{"compound": "AuIn4", "space_group": "I4/mmm", "system": "neutral In vacancy (12-fold site), 25-atom cell", "method": "r2SCAN+SOC", "density of states N(E) averaged over approximately EF ± 0.4 eV [states/eV per atom]": 0.403}
{"compound": "MgZnO2", "space_group": "R-3m", "system": "(11-20) surface, 7.6 Å film", "method": "DFT (LDA)", "conduction band minimum below the vacuum level [eV]": 4.36}